Mg4S2SeTe (space group Pm); DFT (PBEsol); relative permittivity ε_r (electronic contribution, averaged over directions) 4.786; zero-frequency electronic refractive index (directional average) 2.188